Calculated properties

We ran RPBE//r²SCAN+rVV10 on the reaction O-Fe(C5H5)* + N2H4 → O-Fe(NHNH2)* + CpH (co-reactant's ligand exchange; following O-H* + FeCp2 → O-Fe(C5H5)* + CpH; the grafted Fe is bonded to one O and one OH of the surface) on α-cristobalite SiO$_{2}$(101) terminated by 4.9 non-geminal single silanol groups per nm² (1.63 nm² cell) (remark: r2SCAN+rVV10 missed its lab check on barriers; a lower path may exist) and found that its activation barrier (from the adsorbed state) is 1.44 eV, its transition-state energy (relative to the separated reactants) is 0.79 eV, its reverse barrier (from the adsorbed products) is 0.84 eV and its overall barrier (largest rise from any state to a later one, desorption included) is 1.44 eV.
We ran r²SCAN+rVV10 on monoclinic P21/c HfO$_{2}$ with 6.25% cation-site La doping and 1.56% of O sites vacant for charge compensation (clamped to the polar phase's (111) plane at -3% biaxial strain, in its own lowest orientation, one quasi-random Hf30La2O63 cell) (remark: not checked against measurements) and found that its energy relative to the polar Pca21 film is 22.0 meV per formula unit.
We ran ωB97M-V//ωB97X-D3(BJ) (ωB97X-V for some structures) on the gas-phase reaction Ni(dmap)2 + CH$_{3}$ → Ni(CH$_{3}$N(CH$_{3}$)CHCH(CH$_{3}$)O)(dmap) + CH$_{4}$ (dmap: 1-dimethylamino-2-propoxide) (remark: this method missed its lab check on transition metals' reaction enthalpies; spin-contaminated) and found that its reaction enthalpy at 298 K is -49.6 kJ/mol, its Gibbs energy of reaction at 100 °C and 1 bar is -60.5 kJ/mol, its Gibbs energy of reaction at 200 °C and 1 bar is -62.7 kJ/mol, its Gibbs energy of reaction at 300 °C and 1 bar is -64.7 kJ/mol and its Gibbs energy of reaction at 400 °C and 1 bar is -66.5 kJ/mol.
We ran optB88-vdW//rev-vdW-DF2 on CH$_{3}$OH* dissociation into CH$_{3}$* and OH* on Ir(211) with 1.8 preadsorbed CH$_{2}$CHCH$_{2}$ per nm² (1.09 nm² cell) (remark: not checked against measurements) and found that its reaction energy (each species adsorbed separately) is -1.03 eV.
We ran r²SCAN on HSE06 geometries on a complex of niobium substituting for zirconium and chlorine substituting for oxygen (Nb$_{\mathrm{Zr}}$–Cl$_{\mathrm{O}}$) in m-ZrO$_{2}$ (charge -1, spin 1/2, on the O site with 3 Zr at a mean 2.09 Å, about C1 symmetry, nucleus: O with 3 Zr at 2.09 to 2.26 Å and 1 Nb at 2.18 Å, 2.18 Å from the atom with the most spin) (remark: in a test radical the isotropic part was over 25% off the all-electron value) and found that its isotropic ¹⁷O hyperfine coupling a is -3.97 MHz and its axial ¹⁷O hyperfine coupling b (A∥ = a + 2b) is -3.39 MHz.
We ran r²SCAN on an O atom (bonded to 4 In; to 3 In without the defect; 3.78 Å from the defect) at interstitial H (charge +1; as a hydroxyl; nearest metals In at 2.6 Å, In at 2.6 Å, Zn at 2.7 Å, In at 2.8 Å and In at 3.3 Å) in amorphous oxide with a metal composition of In:Ga:Zn = 10:1:1 (remark: not checked against measurements; a learned potential made the glass; without the cell's charged background, about 0.2 eV higher per unit of positive charge; with the core hole its sign may differ) and found that its initial-state O 1s binding-energy shift (relative to its element's mean in the defect-free film) is -0.06 eV and its initial-state O 1s binding-energy shift (relative to the same atom without the defect) is 0.20 eV.
We ran harmonic transition-state theory on optB88-vdW//rev-vdW-DF2 on Cp2MoH2(ads) → CpMoH2(ads) + Cp(ads) on Mo(110) with 11.4 O/nm² preadsorbed (1.75 nm² cell) (remark: the same calculation in rev-vdW-DF2 missed its lab check on clean surfaces' barriers; an adsorbate's ring lies on the surface, and has nearly left its metal; the layer has a lower arrangement that the search missed; the barrier may be far too high, as the path may not begin at the reactant's lowest pose; the saddle has no imaginary mode on a rigid slab; the layer rearranges into a higher form than its reference, and a lower one may exist; may be too fast, as any rise to the separated fragments isn't counted) and found that its log10 of the forward rate constant in s⁻¹ (200 °C) is 3.7, its log10 of the forward rate constant in s⁻¹ (300 °C) is 5.2 and its log10 of the forward rate constant in s⁻¹ (400 °C) is 6.3.
We ran r²SCAN+rVV10 on CoSi$_{2}$(111) (Si/Co/Si trilayer termination) + 3.6 S/nm² (adsorbed on the bare surface) (1.10 nm² cell) (remark: a rebuilt layer, which a real surface needn't reach) and found that its work function is 5.31 eV and its change in work function from the unmodified surface is -0.02 eV.
When Zr(NEtMe)4 adsorbed on hydroxylated rutile SnO2(110), with 4.7 terminal OH and 4.7 bridging OH per nm² (coverage 0.58 per nm², intact) is calculated with r²SCAN+rVV10 (remark: the gap nearly closes, so it's sensitive to the cell and method; at best metastable, as a reacted form is lower in r2SCAN+rVV10), the net Bader charge on the adsorbate is 0.63 e, the vacuum level shift on adsorption is -1.40 eV and the magnitude of the adsorbate's Hirshfeld spin moment is 0.62 μB.
When an H atom (neighbours In at 1.92 Å (which has 5 O), In at 2.11 Å (5 O); nearest O at 2.65 and 2.67 Å) at an O vacancy holding one H (charge 0; as H on metal; the missing O was bonded to 4 In; nearest metals In at 2.4 Å, In at 2.5 Å, In at 2.5 Å, In at 2.5 Å and In at 2.6 Å) in In$_{2}$O$_{3}$ (amorphous) is calculated with r²SCAN (remark: a learned potential made the glass; it may ionize in a larger cell; this form is never the stable one in HSE06), the net s spin on the atom (in its PAW sphere) is 0.023 electrons.
We ran harmonic transition-state theory on optB88-vdW//rev-vdW-DF2 on Mo(C$_{6}$H$_{6}$)$_{2}$(NH$_{3}$)* dissociation to Mo(C$_{6}$H$_{6}$)(NH$_{3}$)* + C$_{6}$H$_{6}$* on β-Mo$_{2}$N(001) (Mo/N termination) (remark: the same calculation in rev-vdW-DF2 missed its lab check on barriers; an adsorbate's ring lies on the surface, and has nearly left its metal) and found that its log10 of the forward rate constant in s⁻¹ (200 °C) is 7.1, its log10 of the forward rate constant in s⁻¹ (300 °C) is 8.3 and its log10 of the forward rate constant in s⁻¹ (400 °C) is 9.1.
When the electron-impact appearance of BF$_{2}$(py)⁺ from gaseous BF$_{3}$(py), with neutral F and 2 e⁻ as co-products (py: pyridine) is calculated with CCSD(T)//ωB97X-D3(BJ) (remark: not checked against measurements), the thermochemical threshold energy at 0 K is 11.80 eV.
We ran r²SCAN on a complex of a gallium-site vacancy and boron substituting for gallium (V$_{\mathrm{Ga}}$–B$_{\mathrm{Ga}}$) in ZB GaAs (charge -1, Cs symmetry, local vibrational mode: the 3rd highest of 3) and found that its isotope shift of the harmonic wavenumber (¹⁰B in place of ¹¹B at the defect's B) is 21.4 cm-1.
When cyclo[CH(SiI$_{3}$)CHCHCHCH](ads) on Mo$_{5}$Si$_{3}$(110), Si-terminated is calculated with rev-vdW-DF2 (remark: some starts fell apart, so it may be short-lived), the zero-point energy change on adsorption is 0.02 eV, the net Bader charge on the adsorbate is -1.36 e, the work function change on adsorption (one adsorbate per 1.01 nm²) is -0.29 eV and the highest harmonic wavenumber of the adsorbate is 3087 cm-1.
We ran HSE on a complex of a gallium-site vacancy and oxygen substituting for phosphorus (V$_{\mathrm{Ga}}$–O$_{\mathrm{P}}$) in zinc-blende GaP [F$\bar{4}$3m] (charge 0, spin 1, about C3v symmetry, nucleus: P with 3 Ga at 2.34 to 2.36 Å, with the most spin, mean of 3 alike) (remark: the isotropic part lacks core polarization) and found that its principal ³¹P hyperfine value (smallest in size) is 170 MHz, its principal ³¹P hyperfine value (middle in size) is 174 MHz and its principal ³¹P hyperfine value (largest in size) is 405 MHz.
When an In atom (neighbours O at 2.02, 2.09, 2.12, 2.19 and 2.21 Å; nearest metal In at 3.17 Å; 4.44 Å from the defect) at an O vacancy holding one H (charge 0; as H on metal; the missing O was bonded to 1 In and 2 Zn; nearest metals Zn at 1.6 Å, Zn at 2.0 Å, In at 2.1 Å, Zn at 3.8 Å and In at 4.0 Å) in amorphous InGaZnO4 of low density (5.24 g/cm³) is calculated with LAK on r²SCAN geometries (remark: not checked against measurements; a learned potential made the glass; it may ionize in a larger cell; the isotropic part lacks core polarization; this form is never the stable one in HSE06), the isotropic ¹¹⁵In hyperfine coupling is 109 MHz, the principal ¹¹⁵In hyperfine value (smallest in size) is 107 MHz, the principal ¹¹⁵In hyperfine value (middle in size) is 108 MHz and the principal ¹¹⁵In hyperfine value (largest in size) is 110 MHz.
When an O atom (neighbours Zn at 1.88 Å (which has 4 O), Zn at 1.89 Å (4 O), Zn at 1.92 Å (3 O), Zn at 2.37 Å (4 O); 2.66 Å from the defect) at interstitial H (charge -1; as H on metal; nearest metals Zn at 1.7 Å, Zn at 1.7 Å, Zn at 3.1 Å, Zn at 3.1 Å and Zn at 3.3 Å) in amorphous oxide with a metal composition of In:Ga:Zn = 1:3:6 is calculated with HSE06 on r²SCAN geometries (remark: such values missed their lab check; a learned potential made the glass; usually not the lowest form at this charge), the quadrupole coupling C_Q of ¹⁷O is 2.37 MHz and the field-gradient asymmetry η is 0.34.
We ran ωB97M-V//ωB97X-D3(BJ) on the gas-phase dissociation Mn(OH)(hfac)⁻ → Mn(hfac)⁻ + OH (hfac: hexafluoroacetylacetonato) (remark: not checked against measurements; spin-contaminated) and found that its dissociation energy at 0 K is 4.51 eV.
We ran r²SCAN on a Zn atom (bonded to 4 O; 2.71 Å from the defect) at interstitial H (charge -1; as H on metal; nearest metals Zn at 1.6 Å, Ga at 2.6 Å, Zn at 2.7 Å, Zn at 3.0 Å and Ga at 3.0 Å) in a-Ga-Zn-O (cation ratio Ga:Zn = 1:5) (remark: such values missed their lab check; a learned potential made the glass; usually not the lowest form at this charge; includes a lasting rearrangement of the glass) and found that its quadrupole coupling C_Q of ⁶⁷Zn is 19.5 MHz and its field-gradient asymmetry η is 0.87.
We ran r²SCAN on a complex of silicon substituting for lanthanum and silicon substituting for lanthanum (Si$_{\mathrm{La}}$–Si$_{\mathrm{La}}$) in hexagonal La$_{2}$O$_{3}$ [P$\bar{3}$m1] (charge 0, C1 but nearly Cs symmetry, local vibrational mode: the 6th highest of 6, mainly a stretch of O-Si) (remark: its lab check passed, but had no case like this) and found that its harmonic wavenumber is 676 cm-1, its harmonic wavenumber (³⁰Si in place of ²⁸Si at both of the defect's Si) is 668 cm-1 and its harmonic wavenumber (¹⁸O in place of ¹⁶O at an O 1.72 Å from the defect's Si) is 655 cm-1.
We ran PBEsol + non-self-consistent spin-orbit coupling on rescaled r²SCAN geometries on a free-standing [110] nanowire (d = 0.43 nm) of Mo$_{3}$Si [Pm$\bar{3}$n] (7 atoms per repeat, as Mo5Si2, 300 K, current along the wire) (remark: not checked against measurements; functionals differ widely on its moments) and found that its ballistic conductance (Fermi level shifted by -0.2 eV) is 0.0557 G₀, its ballistic conductance (Fermi level shifted by -0.1 eV) is 0.0012 G₀, its ballistic conductance (Fermi level shifted by +0.1 eV) is 0.0016 G₀ and its ballistic conductance (Fermi level shifted by +0.2 eV) is 0.0697 G₀.
We ran r²SCAN on an O atom (bonded to 1 In and 2 Ga; 3.77 Å from the defect) at interstitial H (charge -1; as a hydroxyl; nearest metals Ga at 2.6 Å, Ga at 2.7 Å, Ga at 2.8 Å, Ga at 2.9 Å and Ga at 3.0 Å) in a-In-Ga-O (cation ratio In:Ga = 1:5) (remark: not checked against measurements; a learned potential made the glass; metals trap two of the electrons, and in HSE06 such forms are almost never as stable as charge +1; includes a lasting rearrangement of the glass; without the cell's charged background, about 0.2 eV higher per unit of positive charge; with the core hole its sign may differ) and found that its initial-state O 1s binding-energy shift (relative to its element's mean in the defect-free film) is -0.43 eV and its initial-state O 1s binding-energy shift (relative to the same atom without the defect) is -0.15 eV.
We ran HSE06-D3(BJ)//r²SCAN+rVV10 on the reaction Zn(acnac)* + F* → Zn vacancy + ZnF(acnac)(g) (acnac = 4-iminopent-2-en-2-olate) at a top Zn atom (originally bonded to 5 F) on ZnF$_{2}$ (110) (1.65 nm² cell) (remark: not checked against measurements) and found that its desorption energy of the etch product is 3.58 eV.
We ran r²SCAN on tantalum diffusion by exchange with a vacancy in RhAl [Pm$\bar{3}$m] (on Rh's site, paired with a vacancy of Rh) and found that its Bader charge of Ta (in the lowest state) is -0.62 e, its magnetic moment of Ta (in the lowest state) is 1.08 μB, its relaxation volume (in the lowest state) is 3.2 Å³, its shortest Ta-Al distance (in the lowest state) is 2.66 Å and its shortest Ta-Rh distance (in the lowest state) is 2.97 Å.